{"compound": "reaction Al(MeCp)(CH3)2* → Al(CH3)2* + (MeCp)* on Al/Sc-terminated Al3Sc(111)", "method": "rev-vdW-DF2", "Al-C distance in the transition state (breaking bond) [Å]": 3.22, "magnitude of the transition state's imaginary frequency (rigid slab) [cm-1]": 31, "net Bader charge on the adsorbate in the transition state [e]": -0.77, "zero-point correction to the forward barrier [eV]": 0.00}